r2SCAN+rVV10 run on FrPbCO3F (P-6m2), (11-20) surface, 8.1 Å film finished: electron affinity = 1.82 eV
HSE06 run on cubic perovskite cesium strontium fluoride, potassium-for-strontium substitution, sublattice concentration 1/8 finished: theoretical widest gap near the Fermi level = 6.065 eV, net spin moment of the cell = 1 μB, largest spin moment on one atom = 0.162 μB